According to r2SCAN+U fit to orders, Monte Carlo, MoVO3 (No. 161) (transition: Néel) has a Néel temperature by the fit to orders of 379 K.
According to r2SCAN+U+rVV10 fit to orders, Monte Carlo, MoBr3 (Fddd) (transition: Néel) has a Néel temperature by the fit to orders of 20 K.
At the r2SCAN fit to orders, Monte Carlo level, Sr3Er2Ru12O36 (P-3m1) (transition: Néel) shows a Néel temperature by the fit to orders of 218 K.
At the r2SCAN fit to orders, Monte Carlo level, iron(III) selenide (Fe2Se3) (No. 167) (transition: Néel) shows a Néel temperature by the fit to orders of 1059 K.
In experiments on Co3O4 (Fd-3m), the Néel temperature is 33 K (spinel, bulk). According to r2SCAN+U fit to orders, Monte Carlo, Co3O4 (Fd-3m) has a Néel temperature by the fit to orders of 29 K.
At the r2SCAN+U fit to orders, Monte Carlo level, iron antimonate (FeSbO4) (No. 109) (transition: Néel) shows a Néel temperature by the fit to orders of 179 K.
According to r2SCAN fit to orders, Monte Carlo, Ba4Sm4Zn2Ni2Mn2Fe2O21 (P-4m2) (transition: Néel) has a Néel temperature by the fit to orders of 100 K.
At the r2SCAN+U fit to orders, Monte Carlo level, Fe2VO5 (C2/c) (transition: Néel) shows a Néel temperature by the fit to orders of 263 K.
When CuFeO2 (delafossite, R-3m) is measured, the Néel temperature is 16 K (upper of two successive transitions, paramagnetic to antiferromagnetic I). According to r2SCAN+U fit to orders, Monte Carlo, CuFeO2 (P41212) (transition: Néel) has a Néel temperature by the fit to orders of 548 K.
At the r2SCAN fit to orders, Monte Carlo level, K3OsNb2O6(BO3)2 (Ima2) (transition: Néel) shows a Néel temperature by the fit to orders of 129 K.
According to r2SCAN+U fit to orders, Monte Carlo, Mn2F7 (Cmmm) has a Néel temperature by the fit to orders of 147 K.
According to r2SCAN+U fit to orders, Monte Carlo, MoFeO3 (No. 161) (transition: Néel) has a Néel temperature by the fit to orders of 370 K.